{"compound": "AgBP₂S₆", "space_group": "C2", "method": "r2SCAN+rVV10", "conduction-band effective mass [mₑ]": 0.80}
{"compound": "SnGe₄C", "space_group": "Cm", "method": "AM05", "formation energy [eV per atom]": 0.47}
{"compound": "Pd₅CaSe", "space_group": "P4/mmm", "system": "In-for-Ca substitution (In_Ca), 1-in-4 replacement", "method": "PBEsol", "cell parameter a [Å]": 4.043, "lattice constant c [Å]": 7.045, "mean dopant-site bond length (CN = 12) [Å]": 2.834, "lattice volume change on a per-atom basis [%]": -0.801}
{"compound": "GaAlS₃", "space_group": "P-1", "system": "neutral S monovacancy (V_S) (next to 1 Al and 2 Ga), relative to the pure elements, supercell of 30 atoms", "method": "MACE-MPA-0 (machine-learned potential)", "E_form [eV]": 1.85}